{"compound": "Cr3Nb3C", "space_group": "Fd-3m", "system": "substitutional scandium on the niobium site, 1 in every 12 substituted", "method": "BEEF-vdW", "remark": "doubtful: it includes the strain energy of another functional's geometry", "energy of substitution [eV]": 0.54}